Computed values

crystal, space group, case, functional, C_Q(⁶⁷Zn) [MHz], η_Q, N↑ − N↓ in the atom's Voronoi cell [electrons], local s-channel spin population (PAW-sphere projection) [electrons], N_p↑ − N_p↓ in the atom's PAW sphere [electrons], d-projected spin magnetization within the atom's PAW sphere [electrons]
wurtzite ZnO, P63mc, "vacancy of O next to a vacancy of Zn, charge +2, spin 1, about Cs symmetry, nucleus: Zn with 4 O at 1.94 to 2.01 Å, 2.01 Å from the atom with the most spin, mean of 2 alike, the lower in isotropic coupling's size of 2 such", hybrid DFT (HSE06), 17.3, 0.32, 0.005, -0.005, -0.006, 0.017
InGaZnO4, P2/m, "Sn on Ga's site next to interstitial F, Ga and Zn ordered in rows, charge +1, spin 1/2, about Cs symmetry, nucleus: Zn with 4 O at 1.96 to 1.99 Å, 3.53 Å from the atom with the most spin, mean of 2 alike", hybrid DFT (HSE06), 7.89, 0.81, 0.004, -0.002, -0.001, 0.006